Compound  Symmetry  System  Method  Result
PbZnSSe  P3m1  -  rev-vdW-DF2  electron effective mass 0.31 m₀
NdCd  Pm-3m  under biaxial strain of +2% in the (110) plane  SevenNet-l3i5 (machine-learned potential)  strain energy 5.574 meV per atom; mean in-plane stress σ_∥ (positive = tensile) 1.492 GPa